tricopper arsenide (Cu3As) (P63/mmc, No. 194), (0001) surface | RPBE (remark: on (0001), next to As and Cu) | final-state energy EFS for O2 dissociation (adjacent fragments, RPBE): -2.40 eV
Ca2ScPt7As3(001) surface (I-4m2, No. 119) | RPBE (remark: on the Ca side of (001), next to Ca and Pt) | final-state energy EFS for O2 dissociation (adjacent fragments, RPBE): -4.60 eV
LaCu3O4(110) surface (Pm-3n, No. 223) | RPBE (remark: on (110), next to Cu and La) | final-state energy EFS for O2 dissociation (adjacent fragments, RPBE): 0.17 eV
TcIr3(0001) surface (P63/mmc, No. 194) | RPBE (remark: on (0001), next to Ir and Tc) | final-state energy EFS for O2 dissociation (adjacent fragments, RPBE): -3.68 eV
Ca3Cu2Pb2As4(0001) surface (P-3m1, No. 164) | RPBE (remark: on (0001), next to As, Ca and Pb) | final-state energy EFS for O2 dissociation (adjacent fragments, RPBE): -3.65 eV